DFT results

| formula | space group | method | formation energy [eV per atom] |
|---|---|---|---|
| TlMg<sub>3</sub>In<sub>5</sub>Te<sub>12</sub> | #82 | r²SCAN+rVV10 | -0.6 |
| GeWO5 | P4/n | r2SCAN | -2.1 |
| InAlO3 | Pna21 | r2SCAN | -2.5 |
| Ir<sub>5</sub>Cd<sub>2</sub>SiB<sub>2</sub> | #127 | r2SCAN | -0.3 |
| ordered Na<sub>0.5</sub>Li<sub>0.5</sub>La<sub>2</sub>CoZnB | #99 | r²SCAN+rVV10 | -0.3 |
| Mg<sub>6</sub>SnO<sub>8</sub> | #212 | HSE06 | -2.5 |
| Ir<sub>28</sub>Zn<sub>28</sub>B | #143 | r2SCAN | -0.2 |
| Pt<sub>3</sub>Rh<sub>6</sub>Se<sub>16</sub> | #10 | r²SCAN+rVV10 | -0.4 |